Calculated properties

1. FeCl₂(101̄4) slab, reaction Fe* + TMEDA(g) → Fe(TMEDA)* (TMEDA = tetramethylethylenediamine) at a top Fe atom (originally bonded to 5 Cl), lateral cell area of 1.50 nm²: rev-vdW-DF2//r2SCAN+rVV10 (remark: not checked against measurements; its electronic state is in doubt) ΔE_rxn for the ligand-uptake step -1.30 eV
2. reaction Ni(Cp)* + H* → Ni* + CpH* on Al-terminated NiAl(100): rev-vdW-DF2 (remark: the saddle is only one stage's, and another may be higher; DFT didn't follow the whole path) breaking Ni-C bond distance at the TS 3.57 Å, d(C–H) at the transition state for the incipient bond 1.11 Å, ν‡ (magnitude of the imaginary frequency, fixed slab) 69 cm⁻¹, net atomic Bader charges summed over the adsorbate in the transition state -3.56 e, ZPE difference between transition state and initial state 0.05 eV
3. SiH2Cl2 adsorbed on Si-terminated tetragonal WSi2(112) precovered with 14.5 O per nm², 1.24 nm² cell: rev-vdW-DF2 (remark: the surface itself rearranges; it may split as it lands; the layer has a lower arrangement that the search missed; may include a further rebuilding of the surface) Bader charge on the adsorbate (net) 0.05 e, change in surface work function after adsorption -0.64 eV, maximum harmonic vibrational wavenumber of the adsorbate 2233 cm⁻¹
4. reaction Ru(C2H5)Cp(CO)2* → Ru(cyclo[CCHCHCHCH])(C2H5)(CO)2* + H* on Ru(10-15) precovered with 8.9 CO per nm², simulation cell of 1.69 nm² in the surface plane: harmonic transition-state theory on rev-vdW-DF2 (remark: this method missed its lab check on clean surfaces' barriers; the barrier may be far too high, as the path may not begin at the reactant's lowest pose; may be too fast, as any rise to the separated fragments isn't counted) log10 k_fwd (s⁻¹) at 200 °C 2.2, log10 k_fwd (s⁻¹) at 300 °C 4.1, log10 k_fwd (s⁻¹) at 400 °C 5.4
5. the gas-phase ligand exchange Cu(hfac)(vtms) + BH3 → CuH(vtms) + BH2OC(CF3)(CHC(CF3)(O)), hfac: hexafluoroacetylacetonate, vtms: vinyltrimethylsilane, SiC5H12: transition-state theory with Eckart tunneling on PBE0-D3(BJ)//ωB97X-D3(BJ) (remark: not checked against measurements; overstated, as the saddle lies below the reactants) log10 of the high-pressure-limit rate constant (cm³ molecule⁻¹ s⁻¹) at 100 °C -10.3, log10 of the high-pressure-limit rate constant (cm³ molecule⁻¹ s⁻¹) at 200 °C -9.7, log10 of the high-pressure-limit rate constant (cm³ molecule⁻¹ s⁻¹) at 300 °C -9.5, log10 of the high-pressure-limit rate constant (cm³ molecule⁻¹ s⁻¹) at 400 °C -9.9
6. wurtzite InN in P63mc, interstitial O, charge +1, 1 unpaired electron, no free-carrier scattering, averaged over directions: PBEsol (partly with r2SCAN force constants) + T-matrix and Boltzmann transport (remark: the same calculation in r2SCAN missed its lab check on dopants that give free carriers; the defect's scattering is probably a little low; leaves out scattering by the defect's spin or reorientation; from a small supercell, whose images affect the defect strongly; the host's gap nearly or wholly closes in this functional; rough, as an atom is too loosely held to be harmonic) κ_L at 300 K with 1 × 10¹⁷ defects/cm³ 112 W m⁻¹ K⁻¹, lattice thermal conductivity at 300 K for a defect concentration of 1 × 10¹⁸ cm⁻³ 110 W m⁻¹ K⁻¹, lattice thermal conductivity at 300 K for a defect concentration of 1 × 10¹⁹ cm⁻³ 93.1 W m⁻¹ K⁻¹, 300 K lattice thermal conductivity at a defect density of 1E20 cm-3 49.1 W m⁻¹ K⁻¹, phononic thermal conductivity at 300 K with 1 × 10²¹ defects per cubic centimetre 17.0 W m⁻¹ K⁻¹
7. Si(110) with a single hydrogen atom chemisorbed on each first-layer silicon atom, etch step F2(g) → F (on the site's neighbour Si) + F (on the site's own Si), with the surface's Si-Si parted (the first reaction of F2 near the Si-Si back bond of (*Si)(*SiH)SiF2; once the site has reacted with 1 HF), periodic slab with a lateral area of 1.25 nm²: HSE06-D3(BJ)//r2SCAN+rVV10 with a CCSD(T) cluster correction (remark: not checked against measurements) reaction energy ΔE_r (product relative to isolated reactants) -7.66 eV
8. one S guest atom on free-standing monolayer h-BN containing a four-atom pore (one N site and its three neighbours) with 6 rim O substituents: RPBE-D3(0) on r2SCAN+rVV10 geometries (remark: r2SCAN+rVV10 missed the one such barrier measured; a lower path may be missing; partly strain, at r2SCAN+rVV10's lattice constant) energy of the penetration transition state with respect to the isolated atom 1.11 eV, energy relative to an adatom on the pristine sheet, at the transition state for passing through 1.83 eV